DFT results

DFT (PBE) run on hexagonal BaBiLi in #187 finished: lowest optical phonon at the zone centre (negative if imaginary) = 61.93 cm⁻¹
bond-order (force field) run on hexagonal TeZn in #181, biaxial ε∥ = +0.75%, (0001) plane (remark: doubtful: it relaxed to a cell whose proportions differ from the given one's by over 8%) finished: lowest optical phonon at the zone centre (negative if imaginary) = 38.07 cm⁻¹
DFT (PBE) run on trigonal CdSe3Zn2 in #156 finished: lowest optical phonon at the zone centre (negative if imaginary) = 25.79 cm⁻¹
DFT (r2SCAN) run on trigonal BiGa2N3 in #156 finished: lowest optical phonon at the zone centre (negative if imaginary) = 27.12 cm⁻¹
DFT (r2SCAN) run on Br4CdMg, 2D sheet finished: lowest optical phonon at the zone centre (negative if imaginary) = 59.82 cm⁻¹
DFT (PBE) run on orthorhombic AsFeSb in #31, biaxial ε∥ = +0.5%, (001) plane finished: lowest optical phonon at the zone centre (negative if imaginary) = 89.70 cm⁻¹
DFT (PBEsol) run on trigonal GaN2Sc in #156, lattice fixed to that of GaAlN2 finished: lowest optical phonon at the zone centre (negative if imaginary) = 113.0 cm⁻¹, mean electronic relative permittivity = 6.390, long-wavelength refractive index (mean over directions) = 2.528, birefringence (extraordinary less ordinary index) = -0.022
PET-OMAD-S (machine-learned potential) run on tetragonal AlAsGa2P2 in #119 finished: lowest optical phonon at the zone centre (negative if imaginary) = 79.72 cm⁻¹
PET-OMat-S (machine-learned potential) run on monoclinic Ag3Co2Cu in #10 finished: lowest optical phonon at the zone centre (negative if imaginary) = 47.76 cm⁻¹
DFT (PBEsol) run on rhombohedral Au4BiIn in #146 finished: lowest optical phonon at the zone centre (negative if imaginary) = -26.64 cm⁻¹
PBE+D3(BJ) run on AsGa, -4.5% strain along the [111] axis, no transverse cell relaxation finished: lowest optical phonon at the zone centre (negative if imaginary) = 276.7 cm⁻¹
DFT (PBEsol) run on SiGe in I-4m2, +3% uniaxial strain along [110] finished: lowest optical phonon at the zone centre (negative if imaginary) = 78.04 cm⁻¹
DFT (r2SCAN) run on θ-CuGa2, biaxial ε∥ = -2.25%, (001) plane finished: lowest optical phonon at the zone centre (negative if imaginary) = 76.73 cm⁻¹
DFT (PBE) run on tetragonal O3SrZr in #140 finished: lowest optical phonon at the zone centre (negative if imaginary) = -87.89 cm⁻¹
DFT (r2SCAN) run on orthorhombic AlGa3N4 in #65, lattice fixed to that of Sc3AlN4 finished: lowest optical phonon at the zone centre (negative if imaginary) = -152.1 cm⁻¹
PET-OMat-S (machine-learned potential) run on hexagonal AgAuSn2 in #187 finished: lowest optical phonon at the zone centre (negative if imaginary) = 35.97 cm⁻¹